Simulation summary

SevenNet-l3i5 (machine-learned potential) run on AsPO4 (Cmcm, No. 63) finished: arithmetic mean of the Voigt and Reuss shear moduli = 16.72 GPa, modulus of elasticity (Hill average) = 40.34 GPa, Voigt-Reuss-Hill Poisson ratio ν_VRH = 0.206, speed of sound (longitudinal, polycrystalline) = 3.685 km s⁻¹, speed of sound (shear waves, polycrystal) = 2.242 km s⁻¹, elastic-constant Debye temperature TD = 305.0 K